Calculated properties

Task: estimate the r²SCAN+rVV10 result for DyMg3 (Fm-3m).
Answer: shear modulus of elasticity 30 GPa and Young modulus 74 GPa

Q: What does r²SCAN give for VRh4Pt4 (I4/mmm)?
A: The shear modulus of elasticity is 134 GPa and the Young modulus is 346 GPa.

Task: estimate the r²SCAN result for Mg2Ag6In (P4_2/mnm).
Answer: shear modulus of elasticity 24 GPa and Young modulus 66 GPa

Task: estimate the r²SCAN result for Fe5Ir7 (Cmmm).
Answer: shear modulus of elasticity 135 GPa and Young modulus 345 GPa

Q: What does r²SCAN give for pyrite-type RuTe2?
A: The shear modulus of elasticity is 85 GPa and the Young modulus is 207 GPa.

Q: What does r²SCAN give for NaCdPO4 (Pnma)?
A: The shear modulus of elasticity is 38 GPa and the Young modulus is 98 GPa.

Task: estimate the r²SCAN+rVV10 result for BaCdF4 (Cmc2_1).
Answer: shear modulus of elasticity 22 GPa and Young modulus 56 GPa

Task: estimate the r²SCAN+rVV10 result for Ge2S3 (Pnma).
Answer: shear modulus of elasticity 18 GPa and Young modulus 46 GPa
In experiments on Ge2S3 (amorphous), the shear modulus is 10.46 GPa (glass, listed for glass transition range).

Q: What does r²SCAN give for LiY4Ni3 (I4/mmm)?
A: The shear modulus of elasticity is 30 GPa and the Young modulus is 79 GPa.

Task: estimate the r²SCAN+rVV10 result for Sc3GaO (Pm-3m).
Answer: shear modulus of elasticity 76 GPa and Young modulus 187 GPa

Task: estimate the r²SCAN result for ScPdBC (P4/nmm).
Answer: shear modulus of elasticity 82 GPa and Young modulus 212 GPa

Q: What does r²SCAN give for Cr8O21 (P-1)?
A: The shear modulus of elasticity is 17 GPa and the Young modulus is 44 GPa.

Task: estimate the r²SCAN+rVV10 result for Ba2GeTe2S2 (P2_1/m).
Answer: shear modulus of elasticity 16 GPa and Young modulus 42 GPa

Task: estimate the r²SCAN result for RbCuZrTe3 (Cmcm).
Answer: shear modulus of elasticity 17 GPa and Young modulus 41 GPa

Q: What does r²SCAN give for wurtzite-stannite Cu2HgGeS4?
A: The shear modulus of elasticity is 29 GPa and the Young modulus is 78 GPa.

Task: estimate the r²SCAN result for Ba2LuIrO6 (Fm-3m).
Answer: shear modulus of elasticity 85 GPa and Young modulus 217 GPa

Task: estimate the r²SCAN result for Li2HfN2 (P-3m1).
Answer: shear modulus of elasticity 129 GPa and Young modulus 299 GPa

Q: What does r²SCAN+rVV10 give for Hf2NbIn (Cmcm)?
A: The shear modulus of elasticity is 53 GPa and the Young modulus is 138 GPa.

Task: estimate the r²SCAN result for Sc5GaS4 (I4/m).
Answer: shear modulus of elasticity 64 GPa and Young modulus 156 GPa

Task: estimate the r²SCAN result for Sc6TeSe2 (P2_1/c).
Answer: shear modulus of elasticity 36 GPa and Young modulus 93 GPa

Task: estimate the r²SCAN result for NaPb2BiO6 (R3).
Answer: shear modulus of elasticity 43 GPa and Young modulus 112 GPa

Task: estimate the r²SCAN result for SrLa2Ga6 (P6/mmm).
Answer: shear modulus of elasticity 51 GPa and Young modulus 120 GPa

Task: estimate the r²SCAN result for Ti5MnSb2 (I4/mcm).
Answer: shear modulus of elasticity 64 GPa and Young modulus 160 GPa

Task: estimate the r²SCAN+rVV10 result for Ca3Al2O6 (I4/mmm).
Answer: shear modulus of elasticity 81 GPa and Young modulus 207 GPa
As measured, Ca3Al2O6 (Pa-3) has a Young's modulus of 145 GPa.